| compound | space group | case | theory | remark | result |
|---|---|---|---|---|---|
| low-cristobalite SiO₂(101) carrying 4.9 single silanol (≡Si–OH) sites per nm² | - | etch step (*O)GeF3 + HCl(g) → *OH + GeClF3(g) (HCl breaking the last Ge-O back bond; once the site has reacted with 2 HF; Ge in place of the reacting Si atom; the site also has a dative bond to *OH), 1.63 nm² cell | r2SCAN+rVV10 | this method missed its lab check on barriers | activation energy E_a with respect to the adsorbed reactant state 0.94 eV; energy of the transition state with respect to the infinitely separated reactants 0.52 eV; activation energy of the reverse reaction starting from the adsorbed products 1.03 eV |
| the aqueous cleavage of the Si-C bond of SiF3-CH3 (a cluster model of a low-k organosilicate) by OH⁻ | - | 6 further explicit waters, etchant at 1 mol/L, associative path | ωB97M-V/C-PCM//B3LYP-D4 | this method missed its lab check | reactant-complex free energy at 25 °C, referenced to the free reactants 33.6 kJ mol⁻¹; ΔG_TS1 referenced to the separate reactants (Si–O bond making and H transfer, T = 25 °C) 41.3 kJ mol⁻¹; G(adduct intermediate) − G(separated reactants) at 25 °C -47.9 kJ mol⁻¹; Gibbs energy of the second transition state relative to the separated reactants (Si-O forms, Si-C breaks and H transfer, 25 °C) 92.2 kJ/mol; Gibbs energy ΔG of the post-reactive complex relative to the reactants at infinite separation (25 °C) -151.3 kJ mol⁻¹ |
| CH₃CNCH₃_ads on ruthenium (10-11) | - | - | rev-vdW-DF2 | - | minimum bond length from adsorbed-species carbon to surface ruthenium 2.12 Å; minimum bond length from adsorbed-species nitrogen to surface ruthenium 2.09 Å; intramolecular C–C bond length of the adsorbed species 1.51 Å; d_max(C-N) within the adsorbate 1.47 Å |
| unsupported (-111) nanosheet comprising 5 cationic layers of m-HfO₂ (P21/c) | - | with 5 H2O taken up on each face per 44 Å² cell | r2SCAN+rVV10 | this method missed its lab check | surface energy σ (mean of both faces, relative to the crystal and free H2O at 0 K) -0.7 J m⁻²; average adsorption energy E_ads per H₂O molecule, referenced to the clean slab (negative if favourable) -1.203 eV |
| amorphous In-Ga mixed oxide with a molar In-to-Ga ratio of 3:1 | - | O atom (bonded to 3 In at 2.04 to 2.21 Å), defect-free, quenched sample 1 | LAK on r2SCAN geometries | such values missed their lab check; a learned potential made the glass | ¹⁷O NMR quadrupolar coupling parameter C_Q 1.63 MHz |
| Si | - | Scᵢ, charge +1, spin 1, about C3v symmetry, nucleus: Si with 4 Si at 2.35 to 2.36 Å, 4.53 Å from the atom with the most spin, mean of 6 alike | PBEsol on HSE06 geometries | the ground state is unsure | atomic spin population (Voronoi partitioning) 0.012 electrons |
| gas-phase ion-pair formation e⁻ + Ni(OH)(acac) → Ni(acac)⁺ + OH⁻ + e⁻ | - | acac: acetylacetonato | B2GP-PLYP-D3(BJ)//ωB97X-D3(BJ) | not checked against measurements | thermodynamic threshold (T = 0 K) 9.04 eV |
| an isolated pair of neutral C and Cl atoms | - | lowest electronic state found, spin-unrestricted | scalar-relativistic r2SCAN | - | net number of unpaired electrons at 1.4 Å 1 |
| elementary step Al(CH₃)BrCl* + * → AlBrCl* + CH₃* on Al-terminated Al₃Ta(110) | - | - | rev-vdW-DF2 | the saddle has no imaginary mode on a rigid slab | Al-C bond length in the transition state (breaking bond) 3.57 Å; net QTAIM charge on the adsorbate in the transition state -1.29 e; ZPVE correction to the forward barrier height -0.03 eV |
| amorphous Si3N4 with 4.3 NH2 and 4.3 NH per nm² | - | Mo(CO)6 adsorbed on a full inhibitor layer of butyltrihydroxysilane (bound by Si(nBu)(OH)3 + NH2* → SiC4H11O3* + NH3; 3.4 per nm²), 1.16 nm² cell | transition-state theory on optB88-vdW//r2SCAN+rVV10 | not checked against measurements; one patch of a glass that a learned potential made; the slab has a lower form; with estimated vibrations | molecular desorption activation energy from the local Arrhenius slope at 250 °C 0.58 eV; lg(k_des/s⁻¹), molecular desorption, T = 150 °C 9.5; lg(k_des/s⁻¹), molecular desorption, T = 250 °C 10.8; lg(k_des/s⁻¹), molecular desorption, T = 350 °C 11.7 |
| SrAg₅ | P6/mmm | - | RPBE | not checked against measurements | S_F, summed over both spins 24.4 Å⁻²; ⟨v_F⟩ 9.88 ×10⁵ m/s; density of states at the Fermi level 0.378 states/(eV atom) |
| V_O in low-density a-InGaZnO₄ (4.75 g/cm³) | - | - | r2SCAN | a learned potential made the glass; not checked against measurements | standard deviation over samples of the long-range migration barrier from the deepest site, charge +2 0.19 eV |
| P42/nmc tetragonal Hf₀.₅Zr₀.₅O₂, Gd on 6.25% of cation sites, compensating O vacancies on 1.56% of O sites | - | clamped to the polar phase's (111) plane at -2% biaxial strain, in its own lowest orientation, one quasi-random Hf15Zr15Gd2O63 cell | LDA | the same calculation in r2SCAN+rVV10 missed its lab check; the tetragonal cell is distorted, and is tetragonal only on average | energy relative to the polar orthorhombic Pca2_1 film -15.1 meV per formula unit |
| gaseous CF3CF2CHF2 | - | name: 1,1,1,2,2,3,3-heptafluoropropane | r2SCAN-D4//ωB97X-D3(BJ) | - | adiabatic ionization energy (AIE) 11.30 eV |
| surface reaction MoOCl₄_ads → MoCl₄_ads + O_ads on Mo(110) with 7.1 × 10¹⁴ cm⁻² of preadsorbed CH₃ | - | 1.12 nm² cell | RPBE//rev-vdW-DF2 | the layer rearranges into a higher form than its reference, and a lower one may exist; the barrier may be too high, as the path starts above the reactants' lowest state | E_TS − E_IS, with the adsorbed reactant as initial state 0.84 eV |
| ScCp3 adsorbed on Sc/Si-terminated ScSi(010) (axes c < a < b) | - | - | rev-vdW-DF2 | - | minimum bond length from adsorbed-species carbon to surface scandium 2.54 Å; minimum bond length from adsorbed-species hydrogen to surface scandium 2.25 Å; d_max(Sc-C) within the adsorbate 2.69 Å; longest C–C bond in the adsorbed species 1.45 Å |
| gaseous SeO2Cl | - | name: chlorodioxoselenium | CCSD(T)//ωB97X-D3(BJ) | not checked against measurements | ionisation energy (vertical) 11.36 eV; adiabatic ionization energy (rearranged cation) 9.62 eV; vertical electron affinity EA_v 3.98 eV; anion VDE 4.83 eV |
| HfZrO₄ | Pc | V(O)-C(O) associate, an ordered alloy, in its lowest form at each charge | HSE06 | its two charges lie on unlike sites or axes; not checked against measurements | (+2/0) charge transition level above the VBM at -1.5% hydrostatic volume change 2.967 eV; (+2/0) charge transition level above the VBM at +1.5% hydrostatic volume change 2.960 eV; ε(+2/0) − E_VBM at -2% biaxial (001) strain 2.888 eV; ε(+2/0) − E_VBM at +2% biaxial (001) strain 3.035 eV; Fermi level above E_V at which the stable charge state changes between +2 and 0, at -1% strain under uniaxial stress along [100] 2.910 eV; Fermi level above E_V at which the stable charge state changes between +2 and 0, at +1% strain under uniaxial stress along [100] 3.009 eV |
| water attack facilitated by HF(aq) on the SiN_x model cluster Si(NH₂)₃-N(SiH₃)₂ with rupture of the Si–N bond | - | 3 further explicit waters, etchant at 1 mol/L, associative path | LC-ωPBE-D3(BJ)/SMD//B3LYP-D4 | this method missed its lab check | reactant-complex free energy at 25 °C, referenced to the free reactants -7.1 kJ mol⁻¹; ΔG_TS1 relative to the sum of the isolated reactants (Si–O bond making, T = 25 °C) 26.8 kJ mol⁻¹; Gibbs free energy at 25 °C of adduct intermediate Int1 referenced to the infinitely separated reactants -6.1 kJ mol⁻¹; TS2 free energy vs. free reactants (2 H transfers, 25 °C) 4.6 kJ mol⁻¹; ΔG of the second intermediate vs. separated reactants (adduct, 25 °C) -2.0 kJ mol⁻¹; ΔG‡ of TS3 (step with 2 H transfers) with respect to the separated reactants at 25 °C 5.9 kJ mol⁻¹ |
| wurtzite AlN containing 16.7 at.% yttrium relative to total cations | - | (0001) film at -1% biaxial strain, one quasi-random Al40Y8N48 cell | HSE06 on r2SCAN+rVV10 geometries | this method missed its lab check | calculated bandgap (counting any defect levels) 4.7 eV |
| [B(C₂H₄NO₂)(OH)₂]⁰(aq) | - | tetrahedral, singlet, ligand bound by 1 amine N and 1 carboxyl O; ligand, in any protonation state: glycinate | B3LYP-D4/C-PCM with no outer waters | - | r(B–O_carboxyl) 1.524 Å; r(B–N_amine) 1.637 Å; d_min(B–OH) 1.423 Å; length of the longest boron–hydroxide bond 1.428 Å |
| a free-standing (101) film of 5 cation layers cut from tetragonal (P42/nmc) ZrO2 | - | indexed on a 3.6 × 3.6 × 5.2 Å cell, with 1 × (O replaced by 2 Cl) on each face per 45 Å² cell | r2SCAN+rVV10 | not checked against measurements | mean QTAIM charge of the cations in cation plane 1 from the surface (top and bottom averaged) 2.64 e; mean QTAIM charge of the cations in cation plane 2 from the surface (top and bottom averaged) 2.69 e; mean QTAIM charge of the cations in cation plane 3 from the surface (top and bottom averaged) 2.69 e |
| Ga-doped monoclinic Hf₀.₅Zr₀.₅O₂ (P21/c) with Ga on 6.25% of cation sites and charge-compensating vacancies on 1.56% of O sites | - | clamped to the polar phase's (001) plane at +2% biaxial strain, in its own lowest orientation, one quasi-random Hf15Zr15Ga2O63 cell | r2SCAN+rVV10 | - | effective coordination of Ga atoms 5.0; average first-shell bond length of Ga 1.976 Å; effective coordination of Hf atoms 6.6; average first-shell bond length of Hf 2.122 Å; effective coordination of Zr atoms 6.5; average first-shell bond length of Zr 2.129 Å |
| α-BeO | - | Clᵢ | r2SCAN with HSE06 band edges | a lower state may be missing; the guest may have taken a host atom's site; such peaks were too low in GaN | free-to-bound emission peak (radiative electron capture, initial q = 0) 2.79 eV |